We ran learned potential, on a structure that it relaxed and DFT didn't on the (0001) surface of C40 NbSi2 (P6222) and found that its E$_{ads}$ of CO (MLIP energy and geometry, no DFT relaxation) is -1.42 eV.
When a (301)-oriented surface of orthorhombic WP$_3$ (Pnma) (slab: large) is calculated with learned potential, on a structure that it relaxed and DFT didn't, the E$_{ads}$ of CO (MLIP energy and geometry, no DFT relaxation) is -1.68 eV.
We ran learned potential, on a structure that it relaxed and DFT didn't on the (100) surface of IrTe2 (Pa-3) and found that its E$_{ads}$ of CO (MLIP energy and geometry, no DFT relaxation) is -1.20 eV.
When a (0001)-oriented surface of trigonal PdPtGa$_2$Al (P3m1) is calculated with learned potential, on a structure that it relaxed and DFT didn't, the E$_{ads}$ of CO (MLIP energy and geometry, no DFT relaxation) is -0.27 eV.
When a (001)-oriented surface of monoclinic TlCu$_3$S$_2$ (C2/m) is calculated with learned potential, on a structure that it relaxed and DFT didn't, the E$_{ads}$ of CO (MLIP energy and geometry, no DFT relaxation) is -0.20 eV.
We ran learned potential, on a structure that it relaxed and DFT didn't on a (001)-oriented surface of orthorhombic Sc$_2$Ru$_3$RhAl$_4$ (Amm2) and found that its E$_{ads}$ of CO (MLIP energy and geometry, no DFT relaxation) is -0.46 eV.
When a (0001)-oriented surface of trigonal Pd$_2$PtAl$_6$ (P$\bar{3}$m1) is calculated with learned potential, on a structure that it relaxed and DFT didn't, the E$_{ads}$ of CO (MLIP energy and geometry, no DFT relaxation) is -0.42 eV.
We ran learned potential, on a structure that it relaxed and DFT didn't on a (0001)-oriented surface of rhombohedral Ni$_2$GeSi$_3$ (R3m) and found that its E$_{ads}$ of CO (MLIP energy and geometry, no DFT relaxation) is -0.11 eV.
We ran learned potential, on a structure that it relaxed and DFT didn't on a (110)-oriented surface of orthorhombic LiGeVO$_4$ (Imma) and found that its E$_{ads}$ of CO (MLIP energy and geometry, no DFT relaxation) is -0.63 eV.
We ran learned potential, on a structure that it relaxed and DFT didn't on a (0001)-oriented surface of hexagonal Nb$_3$P$_2$N$_2$ (P$\bar{6}$m2) (slab: large) and found that its E$_{ads}$ of CO (MLIP energy and geometry, no DFT relaxation) is -0.97 eV.
When a (001)-oriented surface of monoclinic Ru$_3$Ga (C2/m) (slab: large) is calculated with learned potential, on a structure that it relaxed and DFT didn't, the E$_{ads}$ of CO (MLIP energy and geometry, no DFT relaxation) is -1.06 eV.
We ran learned potential, on a structure that it relaxed and DFT didn't on a (0001)-oriented surface of trigonal NaNb$_3$N$_4$ (P$\bar{3}$m1) (slab: large) and found that its E$_{ads}$ of CO (MLIP energy and geometry, no DFT relaxation) is -1.76 eV.
When the (10-10) surface of Ni2GeAs (P-6m2) is calculated with learned potential, on a structure that it relaxed and DFT didn't, the E$_{ads}$ of CO (MLIP energy and geometry, no DFT relaxation) is -0.68 eV.
When a (0001)-oriented surface of hexagonal Mg$_2$RhSi (P6$_3$/mmc) is calculated with learned potential, on a structure that it relaxed and DFT didn't, the E$_{ads}$ of CO (MLIP energy and geometry, no DFT relaxation) is -0.39 eV.
When a (001)-oriented surface of orthorhombic Ti$_8$Ir$_4$PtAu$_3$Zn$_2$ (Amm2) (slab: large) is calculated with learned potential, on a structure that it relaxed and DFT didn't, the E$_{ads}$ of CO (MLIP energy and geometry, no DFT relaxation) is -0.51 eV, the E$_{ads}$ of H$_2$O (MLIP energy and geometry, no DFT relaxation) is -0.22 eV and the adsorption energy of CO relative to that of H$_2$O from a machine-learned interatomic potential (geometry optimized with the potential, not with DFT) is -0.29 eV.
We ran learned potential, on a structure that it relaxed and DFT didn't on a (10$\bar{1}$)-oriented surface of monoclinic ScZr$_5$N$_6$ (C2/m) and found that its E$_{ads}$ of CO (MLIP energy and geometry, no DFT relaxation) is -0.63 eV.
We ran learned potential, on a structure that it relaxed and DFT didn't on a (001)-oriented surface of tetragonal Hf$_2$Os$_3$Al$_2$ (I4/mmm) (slab: large) and found that its E$_{ads}$ of CO (MLIP energy and geometry, no DFT relaxation) is -0.68 eV.
We ran learned potential, on a structure that it relaxed and DFT didn't on a (110)-oriented surface of tetragonal RuIr$_2$Al$_2$Si (P4mm) and found that its E$_{ads}$ of CO (MLIP energy and geometry, no DFT relaxation) is -1.96 eV.
When the (111) surface of ZrRuIr2 (P4/mmm) is calculated with learned potential, on a structure that it relaxed and DFT didn't, the E$_{ads}$ of CO (MLIP energy and geometry, no DFT relaxation) is -1.97 eV.